Simulation summary

Crystal, System, Theory, Remark, Mass-weighted lattice relaxation ΔQ between the -2 and -3 charge states [amu^½ Å], "max. atomic displacement, -2/-3 [Å]"
bixbyite In2O3, "gallium–vacancy defect pair (Ga_{In}–V_{In}), In sites with 6 O ligands, mean bond length 2.18 Å, and 6 O ligands, mean bond length 2.19 Å, net spin moment 1 μB when the charge is -2 and 0 μB when it is -3, metastable geometry at charge -2", DFT-r2SCAN, one charge is never the lowest (negative U), 2.14, 0.14